{"formula": "WMo2S6", "sg": "Cm, no. 8", "case": "sheet, 1L nanosheet", "xc": "PBE+D3(BJ)", "conduction band minimum below the vacuum level [eV]": 4.1}
{"formula": "Sb2Se3", "sg": "Pnma, no. 62", "case": "sheet, 2-layer stack", "xc": "DFT-LDA", "conduction band minimum below the vacuum level [eV]": 4.5, "observed": "Sb2Se3 (Pnma): electron affinity 4.15 eV"}
{"formula": "Ga3AlAs4 (11-20)", "sg": "R3m, no. 160", "case": "4.0 Å thick film", "xc": "r2SCAN meta-GGA", "conduction band minimum below the vacuum level [eV]": 3.6}
{"formula": "SnGeSe2", "case": "sheet", "xc": "DFT-LDA", "conduction band minimum below the vacuum level [eV]": 4.2}
{"formula": "Sc2InN3 (110)", "sg": "I4/mmm, no. 139", "case": "4.6 Å thick film", "xc": "GGA-PBE", "conduction band minimum below the vacuum level [eV]": 3.1}
{"formula": "Ga3AlP3As", "sg": "Cm", "case": "(010) surface, 9.8 Å film", "xc": "HSE06@PBE", "conduction band minimum below the vacuum level [eV]": 4.1}
{"formula": "Hf3TiS8", "sg": "P2/m, no. 10", "case": "sheet, 2-layer stack", "xc": "r2SCAN+D3(BJ)", "conduction band minimum below the vacuum level [eV]": 5.6}
{"formula": "alpha-KBH4 (110)", "sg": "F-43m, no. 216", "case": "9.4 Å thick film", "xc": "PBEsol+D3(BJ)", "conduction band minimum below the vacuum level [eV]": 1.2}